Y$_2$GeS [R$\bar{3}$m]; r²SCAN; nearest-neighbour bond length d(Y–Ge): 2.85 Å; nearest-neighbour bond length d(Y–S): 2.88 Å
ScTi$_2$AlC (scandium titanium aluminum carbide) [P4/mmm]; r²SCAN; formation enthalpy: -0.64 eV per atom
BaAcMnO$_4$ (barium actinium manganese oxide) [I4mm]; r²SCAN+U; net magnetization: 0.57 μB per atom
Fr$_2$Zn$_3$F$_8$ (francium zinc fluoride) [C2/m]; HSE06; calculated lowest direct bandgap: 6.39 eV; calculated E$_g$ (with SOC): 6.18 eV; calculated SOC-corrected minimum direct gap: 6.34 eV
Y$_2$Ni$_2$Pt$_5$Zn intermetallic [P4/mbm]; r²SCAN; N(E$_F$) with SOC: 0.58 per eV per atom; SOC-corrected cohesive energy: 5.26 eV per atom
InGa$_3$Bi intermetallic [C2/m]; r²SCAN; density of states at the Fermi energy: 0.37 per eV per atom
LiHgPu$_2$O$_8$ (lithium mercury plutonium oxide) [Cmmm]; r²SCAN; net magnetization: 0.25 μB per atom
Ti3Se5 [P-1]; r²SCAN; average Bader charge of Ti: 1.63 e; average Bader charge of Se: -0.98 e